- Nb9Mo7 (Pm-3m): r²SCAN mean atomic volume 16.8 Å^3/atom
- gold(I) fluoride (AuF) (I4_1/amd): r²SCAN mean atomic volume 19.3 Å^3/atom